Simulation summary

Compound, Case, Method, Remark, Result
decomposition of Co(CH₂CHCH₂)(CO)₃* to Co(CH₂CHCH₂)(CO)₂* + CO* on Si-terminated CoSi₂(111) with an overlayer of 16.1 Si atoms nm⁻², supercell area of 1.49 nm², r²SCAN+rVV10//rev-vdW-DF2, "the same calculation in rev-vdW-DF2 missed its lab check on clean surfaces' barriers; the barrier may be too high, as the path starts above the reactants' lowest state; only an estimate, as no saddle converged; it binds differently on the clean surface", "transition-state energy relative to that on the clean surface, both referenced to the gas phase 0.32 eV"
clean Pd(111), "C atom (bonded to O and 2 C, and to Pd of the surface; C-O 1.32 Å, C-C 1.46 to 1.51 Å, C-surface Pd 2.19 Å) of intact adsorbed acetylacetone (enol), adsorbate coverage of 0.95 per nm²", r²SCAN ΔSCF on r²SCAN+rVV10 geometries, "its lab check passed, but had no case like this", C 1s core-level binding energy relative to EF (calibrated against one experimental peak) 285.52 eV